{"compound": "monoclinic HfO2", "system": "Cu–Sc complex (Cu_i–Sc_Hf), charge -1, spin 1/2, about C1 symmetry, nucleus: O with 4 Hf at 2.12 to 2.30 Å, 2.9 Å from the atom with the most spin", "method": "r2SCAN on HSE06 geometries", "remark": "this charge is never the stable one", "quadrupole coupling eQVzz/h of ¹⁷O [MHz]": -0.46, "net spin on the atom (in its Voronoi cell) [electrons]": 0.064}